1. ordered Ba₀.₅Ca₀.₅ZrO₃ in I4̄2m, tetragonal: DFT-LDA (remark: doubtful: it includes the strain energy of another functional's geometry) formation energy per atom -3.67 eV/atom
2. Ti2NbWCo8 in Pmm2, +2% biaxial strain in the (010) plane: GGA-PBEsol volume per atom 12.1 Å^3/atom